First-principles data

harmonic transition-state theory on RPBE//rev-vdW-DF2 run on reaction Cu(P(CH3)3)(acac)* → Cu(P(CH3)3)* + acac* on Al-terminated θ-CuAl2(001) precovered with 16.4 H per nm², 1.83 nm² cell, acac: acetylacetonate (remark: the surface itself rearranges; a bond is so stretched that an adsorbate may be little more than its pieces; the layer rearranges into a higher form than its reference, and a lower one may exist; an adsorbed state may be short-lived; it may split as it lands; may include a further rebuilding of the surface; may be too fast, as any rise to the separated fragments isn't counted; further bonds break past the saddle; the reactant is unbound in this method, so this means little) finished: log10 of the rate constant of the forward reaction in s⁻¹ at 200 °C = 13.0, log10 of the rate constant of the forward reaction in s⁻¹ at 300 °C = 13.1, log10 of the rate constant of the forward reaction in s⁻¹ at 400 °C = 13.1
harmonic transition-state theory on r2SCAN+rVV10//rev-vdW-DF2 run on the reaction NH* → H* + N* on Ru(10-15) precovered with 8.9 NH per nm², 1.35 nm² cell (remark: the same calculation in rev-vdW-DF2 missed its lab check on clean surfaces' barriers; the layer rearranges into a higher form than its reference, and a lower one may exist) finished: log10 of the rate constant of the forward reaction in s⁻¹ at 200 °C = 5.1, log10 of the rate constant of the forward reaction in s⁻¹ at 300 °C = 6.5, log10 of the rate constant of the forward reaction in s⁻¹ at 400 °C = 7.5, log10 of the backward rate constant in site⁻¹ s⁻¹ at 300 °C and unit coverages = 5.1